Computed values

DFT-r2SCAN predicts that Al on a lattice site in Cu (space group Fm-3m, cubic) (remark: the same calculation in PBEsol missed its lab check) has a defect relaxation volume of 2.7 Å^3, a strain derivative of the formation energy under tensile biaxial strain in the (111) plane of -35 meV/% and a formation energy change per unit tensile strain under [100] uniaxial stress of -5 meV/%.

DFT-PBEsol gives vanadium on a lattice site in Ta (space group Im-3m, cubic) (remark: this method missed its lab check) a defect relaxation volume of -4.2 Å^3, a strain derivative of the formation energy under tensile biaxial strain in the (110) plane of 52 meV/% and a formation energy change per unit tensile strain under [100] uniaxial stress of 14 meV/%.

DFT-r2SCAN predicts that B on C's site in 3C-SiC (space group F-43m) (in its lowest form at each charge) (remark: not checked against measurements) has an Ω_rel for q = -1 with EF at the valence-band maximum of 5.3 Å^3, a relaxation volume ΔV_rel of the -1 charge state, Fermi energy at the conduction band edge of 5.8 Å^3, a rate of change of the formation energy with equibiaxial tensile strain in (001), charge -1, Fermi level at the top of the valence band of -101 meV/% and a dE^f/dε under [110] uniaxial tension, charge state -1, EF = EV of -54 meV/%.

DFT-PBEsol gives N at an interstitial site in m-ZrO2 (at the lowest point of the migration energy curve) (remark: not checked against measurements) an Ω_rel for q = +3 with EF at the valence-band maximum of 4.5 Å^3 and a relaxation volume ΔV_rel of the +3 charge state, Fermi energy at the conduction band edge of 7.4 Å^3.

DFT-r2SCAN predicts that the H–O complex (H(i)–O(i)) in β-Si3N4 (most favourable atomic arrangement for each defect charge) (remark: not checked against measurements) has an Ω_rel for q = +1 with EF at the valence-band maximum of 3.4 Å^3, a relaxation volume ΔV_rel of the +1 charge state, Fermi energy at the conduction band edge of 5.7 Å^3, a rate of change of the formation energy with equibiaxial tensile strain in (001), charge +1, Fermi level at the top of the valence band of -110 meV/%, a minimum ∂E_form/∂ε over orientations, uniaxial tension along [100] with lateral relaxation, charge state +1, Fermi level at Ev of -71 meV/% and a maximum strain derivative of the defect formation energy over orientations, uniaxial tension along [100], charge state +1, Fermi level at the VBM of -2 meV/%.

DFT-HSE06 gives the N–vacancy complex (N(P)–V(P)) in zinc-blende GaP (space group F-43m, cubic) (most favourable atomic arrangement for each defect charge) (remark: not checked against measurements) an Ω_rel for q = +1 with EF at the valence-band maximum of -27.7 Å^3, a relaxation volume ΔV_rel of the +1 charge state, Fermi energy at the conduction band edge of -30.8 Å^3, a lower bound over defect orientations of the formation energy change per unit tensile biaxial strain in the (001) plane, charge +1, Fermi level at VBM of 111 meV/%, a biaxial strain coefficient of the defect formation energy ((001) plane, tensile positive), highest value over all orientations, charge state +1, Fermi energy at the valence-band edge of 231 meV/%, a minimum ∂E_form/∂ε over orientations, uniaxial tension along [110] with lateral relaxation, charge state +1, Fermi level at Ev of 26 meV/% and a maximum strain derivative of the defect formation energy over orientations, uniaxial tension along [110], charge state +1, Fermi level at the VBM of 164 meV/%.

RPBE gives Si on the Cu site in theta-CuAl2 (space group I4/mcm, tetragonal) (remark: not checked against measurements) a defect relaxation volume of 3.6 Å^3, a strain derivative of the formation energy under tensile biaxial strain in the (001) plane of -3 meV/% and a formation energy change per unit tensile strain under [100] uniaxial stress of -1 meV/%.

DD-r²SCAN gives the H–H complex (H(i)–H(i)) in quartz (SiO2) (space group P3_221, trigonal) (most favourable atomic arrangement for each defect charge) (remark: not checked against measurements) a relaxation volume ΔV_rel of the 0 charge state of 16.1 Å^3, a slope of the defect formation energy versus biaxial strain in the (001) plane (tensile positive) for charge state 0 of -69 meV/%, a strain derivative of the defect formation energy for uniaxial stress along [100] (tensile strain positive), charge state 0, minimum over defect orientations of -43 meV/% and a highest slope of formation energy vs. tensile strain among defect orientations, uniaxial stress along [100], charge 0 of -22 meV/%.

DFT-HSE06 gives an In vacancy in bixbyite In2O3 (most favourable atomic arrangement for each defect charge) (remark: not checked against measurements) a relaxation volume ΔV_rel of the 0 charge state of 3.1 Å^3.

DFT-HSE06 predicts that interstitial Pd in wurtzite AlN (space group P63mc) (in the lowest form on its migration path) (remark: not checked against measurements) has a relaxation volume ΔV_rel of the 0 charge state of 16.9 Å^3.

HSEsol gives a sulfur divacancy (V(S)–V(S)) in sphalerite (ZnS) (most favourable atomic arrangement for each defect charge) (remark: not checked against measurements) an Ω_rel for q = +2 with EF at the valence-band maximum of 4.0 Å^3, a relaxation volume ΔV_rel of the +2 charge state, Fermi energy at the conduction band edge of 22.7 Å^3, a lower bound over defect orientations of the formation energy change per unit tensile biaxial strain in the (001) plane, charge +2, Fermi level at VBM of -55 meV/%, a biaxial strain coefficient of the defect formation energy ((001) plane, tensile positive), highest value over all orientations, charge state +2, Fermi energy at the valence-band edge of 10 meV/%, a minimum ∂E_form/∂ε over orientations, uniaxial tension along [110] with lateral relaxation, charge state +2, Fermi level at Ev of -28 meV/% and a maximum strain derivative of the defect formation energy over orientations, uniaxial tension along [110], charge state +2, Fermi level at the VBM of 37 meV/%.

RPBE gives Y on the Al site in CsCl-type RuAl (remark: not checked against measurements) a defect relaxation volume of 12.9 Å^3, a strain derivative of the formation energy under tensile biaxial strain in the (001) plane of -166 meV/% and a formation energy change per unit tensile strain under [100] uniaxial stress of -56 meV/%.

DD-r²SCAN gives Mg on Si's site in diamond cubic Si (space group Fd-3m) (in its lowest form at each charge) an Ω_rel for q = -2 with EF at the valence-band maximum of 10.7 Å^3, a relaxation volume ΔV_rel of the -2 charge state, Fermi energy at the conduction band edge of 16.2 Å^3, a rate of change of the formation energy with equibiaxial tensile strain in (001), charge -2, Fermi level at the top of the valence band of -84 meV/% and a dE^f/dε under [110] uniaxial tension, charge state -2, EF = EV of -39 meV/%.

DFT-HSE06 gives Cu on Si's site in Si2N2O (space group Cmc21) (in its lowest form at each charge) (remark: not checked against measurements) an Ω_rel for q = -3 with EF at the valence-band maximum of 16.9 Å^3, a relaxation volume ΔV_rel of the -3 charge state, Fermi energy at the conduction band edge of -10.9 Å^3, a rate of change of the formation energy with equibiaxial tensile strain in (001), charge -3, Fermi level at the top of the valence band of -255 meV/% and a dE^f/dε under [100] uniaxial tension, charge state -3, EF = EV of -138 meV/%.

DFT-PBEsol predicts that Sn at an interstitial site in ferroelectric orthorhombic HfO2 (at the lowest point of the migration energy curve) (remark: a rival form or path lies close; not checked against measurements) has a relaxation volume ΔV_rel of the 0 charge state of 27.7 Å^3.

r²SCAN (VASP) predicts that Zr substituting for Ru at an intrinsic stacking fault (ISF) on (111) in Ru (space group Fm-3m, cubic) has a relaxation volume far from the fault of 7.8 Å^3.

DFT-PBEsol predicts that vanadium on the Al site in B2 NiAl (space group Pm-3m, cubic) (remark: not checked against measurements) has a defect relaxation volume of 0.6 Å^3, a strain derivative of the formation energy under tensile biaxial strain in the (001) plane of -5 meV/% and a formation energy change per unit tensile strain under [100] uniaxial stress of -1 meV/%.

DFT-HSE06 gives vanadium on the Ti site in anatase (TiO2) (most favourable atomic arrangement for each defect charge) (remark: not checked against measurements) a relaxation volume ΔV_rel of the 0 charge state of -1.0 Å^3.

DFT-r2SCAN gives off-center substitutional N at the Si site in CaSi (space group Cmcm, orthorhombic) a defect relaxation volume (192-site supercell) of -5.0 Å^3, a distance from the point-defect atom to the closest silicon atom of 1.82 Å, an off-center displacement of the N defect atom of 1.19 Å and a net atomic charge of the N defect atom from Bader analysis of -2.05 e.

DFT-r2SCAN gives Cu on the Al site in Ru2Al3 (space group I4/mmm, tetragonal) (Al 2a site) a defect relaxation volume (245-site supercell) of -1.1 Å^3, a distance from the point-defect atom to the closest ruthenium atom of 2.64 Å and a net atomic charge of the Cu defect atom from Bader analysis of 0.04 e.

DFT-HSE06 gives Ti on Ge's site in rutile GeO2 (space group P42/mnm) (in its lowest form at each charge) (remark: not checked against measurements) an Ω_rel for q = -1 with EF at the valence-band maximum of 6.0 Å^3 and a relaxation volume ΔV_rel of the -1 charge state, Fermi energy at the conduction band edge of -2.4 Å^3.

DFT-r2SCAN predicts that He at an interstitial site in TiSi2 (space group Fddd, orthorhombic) (additional low-energy He_i geometry, neighbors Ti ×2 and Si ×1, nearest perfect-crystal Si site 1.34 Å away) (remark: rough, from a coarse k-mesh) has a defect relaxation volume of 8.1 Å^3.

DFT-r2SCAN predicts that Ag on the Ga site in β-Ga2O3 (space group C2/m, monoclinic) (most favourable atomic arrangement for each defect charge) (remark: not checked against measurements) has an Ω_rel for q = +1 with EF at the valence-band maximum of 4.9 Å^3 and a relaxation volume ΔV_rel of the +1 charge state, Fermi energy at the conduction band edge of 12.1 Å^3.

DFT-HSE06 predicts that Co on the Zn site in zincite (ZnO) (most favourable atomic arrangement for each defect charge) (remark: not checked against measurements) has an Ω_rel for q = +1 with EF at the valence-band maximum of 0.9 Å^3, a relaxation volume ΔV_rel of the +1 charge state, Fermi energy at the conduction band edge of 3.5 Å^3, a rate of change of the formation energy with equibiaxial tensile strain in (001), charge +1, Fermi level at the top of the valence band of -25 meV/%, a minimum ∂E_form/∂ε over orientations, uniaxial tension along [100] with lateral relaxation, charge state +1, Fermi level at Ev of -10 meV/% and a maximum strain derivative of the defect formation energy over orientations, uniaxial tension along [100], charge state +1, Fermi level at the VBM of -1 meV/%.

RPBE gives Cl on C's site in rock-salt TaC (space group Fm-3m) (remark: not checked against measurements) a defect relaxation volume of 12.7 Å^3, a strain derivative of the formation energy under tensile biaxial strain in the (001) plane of -403 meV/% and a formation energy change per unit tensile strain under [100] uniaxial stress of -171 meV/%.

DFT-HSE06 gives Mn on a lattice site in Ge-I (most favourable atomic arrangement for each defect charge) a relaxation volume ΔV_rel of the 0 charge state of 5.7 Å^3, a min. slope of formation energy vs. (001) biaxial tensile strain across orientational variants of the defect, charge 0 of -67 meV/%, a largest (most positive or least negative) strain derivative of the formation energy among defect orientations, (001) biaxial tension, q = 0 of -17 meV/%, a strain derivative of the defect formation energy for uniaxial stress along [110] (tensile strain positive), charge state 0, minimum over defect orientations of -72 meV/% and a highest slope of formation energy vs. tensile strain among defect orientations, uniaxial stress along [110], charge 0 of 7 meV/%.

DD-r²SCAN predicts that the Sn–vacancy complex (Sn(Ga)–V(Ga)) in InGaZnO4 (space group P2/m, monoclinic) (chemically ordered cations, lowest-energy relaxed structure in each charge state) (remark: not checked against measurements) has an Ω_rel for q = -2 with EF at the valence-band maximum of 11.2 Å^3, a relaxation volume ΔV_rel of the -2 charge state, Fermi energy at the conduction band edge of 3.8 Å^3, a rate of change of the formation energy with equibiaxial tensile strain in (001), charge -2, Fermi level at the top of the valence band of -265 meV/% and a dE^f/dε under [100] uniaxial tension, charge state -2, EF = EV of -40 meV/%.

DFT-r2SCAN predicts that Re on the Mo site in MoSi2 (space group I4/mmm, tetragonal) has a defect relaxation volume (225-site supercell) of -1.7 Å^3, a distance from the point-defect atom to the closest silicon atom of 2.61 Å and a net atomic charge of the Re defect atom from Bader analysis of -0.67 e.

DFT-r2SCAN predicts that Ti at an interstitial site in Ni2Al3 (space group P-3m1, trigonal) has a defect relaxation volume (180-site supercell) of 9.7 Å^3, a distance from the point-defect atom to the closest aluminum atom of 2.60 Å and a net atomic charge of the Ti defect atom from Bader analysis of 1.07 e.

RPBE gives Li on a lattice site in bcc Fe (remark: this method missed its lab check) a defect relaxation volume of 1.4 Å^3, a strain derivative of the formation energy under tensile biaxial strain in the (110) plane of -17 meV/% and a formation energy change per unit tensile strain under [100] uniaxial stress of -4 meV/%.

DFT-r2SCAN predicts that Hf on Sn's site in rutile SnO2 (space group P42/mnm) (in its lowest form at each charge) (remark: not checked against measurements) has a relaxation volume ΔV_rel of the 0 charge state of 1.7 Å^3, a slope of the defect formation energy versus biaxial strain in the (001) plane (tensile positive) for charge state 0 of -25 meV/% and a strain coefficient of the formation energy for uniaxial stress along [100], tension positive, charge state q = 0 of -5 meV/%.

DFT-PBEsol gives Sb on Al's site in Al (space group Fm-3m) (remark: this method missed its lab check) a defect relaxation volume of 12.4 Å^3, a strain derivative of the formation energy under tensile biaxial strain in the (111) plane of -71 meV/% and a formation energy change per unit tensile strain under [100] uniaxial stress of -19 meV/%.